{"formula": "Ti3Ag5Au2C2", "sg": "P-3m1", "xc": "r²SCAN", "r2SCAN square-wire resistivity ρ (w = 8 nm, T = 300 K) [μΩ-cm]": 20.0}
{"formula": "Y2PaRu2", "sg": "C2/c", "xc": "r²SCAN", "r2SCAN square-wire resistivity ρ (w = 8 nm, T = 300 K) [μΩ-cm]": 279.2}
{"formula": "Zr4CN3", "sg": "P63/mmc", "xc": "r²SCAN", "r2SCAN square-wire resistivity ρ (w = 8 nm, T = 300 K) [μΩ-cm]": 19.3}
{"formula": "PdNi₃Si₄", "sg": "Pm", "xc": "r²SCAN", "r2SCAN square-wire resistivity ρ (w = 8 nm, T = 300 K) [μΩ-cm]": 19.0}
{"formula": "AlTbB₄", "sg": "Cmmm", "xc": "r²SCAN", "r2SCAN square-wire resistivity ρ (w = 8 nm, T = 300 K) [μΩ-cm]": 17.6}
{"formula": "Mg2PtHg", "sg": "Fm-3m", "xc": "r²SCAN", "r2SCAN square-wire resistivity ρ (w = 8 nm, T = 300 K) [μΩ-cm]": 18.1}
{"formula": "Sc2B2N", "sg": "R-3m", "xc": "r²SCAN", "r2SCAN square-wire resistivity ρ (w = 8 nm, T = 300 K) [μΩ-cm]": 33.0, "phonon-limited mass resistivity at 300 K [μΩ cm g/cm³]": 70.2}
{"formula": "Hg₄PtPd₃", "sg": "I4/mmm", "xc": "r²SCAN", "r2SCAN square-wire resistivity ρ (w = 8 nm, T = 300 K) [μΩ-cm]": 16.9}
{"formula": "fluorite-type PtGa2", "sg": "Fm-3m", "xc": "r²SCAN", "r2SCAN square-wire resistivity ρ (w = 8 nm, T = 300 K) [μΩ-cm]": 21.1}
{"formula": "MoV₂N₃", "sg": "P6̄2m", "xc": "r²SCAN", "r2SCAN square-wire resistivity ρ (w = 8 nm, T = 300 K) [μΩ-cm]": 16.1}
{"formula": "Sn₄Cu₄MgLu₃", "sg": "P4̄3m", "xc": "r²SCAN", "r2SCAN square-wire resistivity ρ (w = 8 nm, T = 300 K) [μΩ-cm]": 70.8}
{"formula": "hR6-calcium disilicide", "xc": "r²SCAN", "r2SCAN square-wire resistivity ρ (w = 8 nm, T = 300 K) [μΩ-cm]": 63.4}
{"formula": "AlCuLi₂", "sg": "F4̄3m", "xc": "r²SCAN", "r2SCAN square-wire resistivity ρ (w = 8 nm, T = 300 K) [μΩ-cm]": 15.9, "phonon-limited mass resistivity at 300 K [μΩ cm g/cm³]": 20.1}
{"formula": "InAu₃Pd₄", "sg": "I4/mmm", "xc": "r²SCAN", "r2SCAN square-wire resistivity ρ (w = 8 nm, T = 300 K) [μΩ-cm]": 23.2}
{"formula": "Al₄CuSc", "sg": "I4/mmm", "xc": "r²SCAN", "r2SCAN square-wire resistivity ρ (w = 8 nm, T = 300 K) [μΩ-cm]": 28.7}
{"formula": "MgAgAl", "sg": "Cmcm", "xc": "r²SCAN", "r2SCAN square-wire resistivity ρ (w = 8 nm, T = 300 K) [μΩ-cm]": 31.0}
{"formula": "Rh2As", "sg": "Fm-3m", "xc": "r²SCAN", "r2SCAN square-wire resistivity ρ (w = 8 nm, T = 300 K) [μΩ-cm]": 17.9}
{"formula": "K2Ag2Au", "sg": "Immm", "xc": "r²SCAN", "r2SCAN square-wire resistivity ρ (w = 8 nm, T = 300 K) [μΩ-cm]": 23.5}
{"formula": "MgCa", "sg": "Pm3̄m", "xc": "r²SCAN", "r2SCAN square-wire resistivity ρ (w = 8 nm, T = 300 K) [μΩ-cm]": 16.8, "phonon-limited mass resistivity at 300 K [μΩ cm g/cm³]": 14.5}
{"formula": "ZrScN₂", "sg": "P4/mmm", "xc": "r²SCAN", "r2SCAN square-wire resistivity ρ (w = 8 nm, T = 300 K) [μΩ-cm]": 19.8}
{"formula": "Tc₂MoSi", "sg": "P4/mmm", "xc": "r²SCAN", "r2SCAN square-wire resistivity ρ (w = 8 nm, T = 300 K) [μΩ-cm]": 28.0}
{"formula": "Os₃RuSi₄", "sg": "Im3̄m", "xc": "r²SCAN", "r2SCAN square-wire resistivity ρ (w = 8 nm, T = 300 K) [μΩ-cm]": 19.0}
{"formula": "Hf3TiB2C3", "sg": "P3m1", "xc": "r²SCAN", "r2SCAN square-wire resistivity ρ (w = 8 nm, T = 300 K) [μΩ-cm]": 52.3}
{"formula": "PbMg₂N", "sg": "R3̄m", "xc": "r²SCAN", "r2SCAN square-wire resistivity ρ (w = 8 nm, T = 300 K) [μΩ-cm]": 27.5}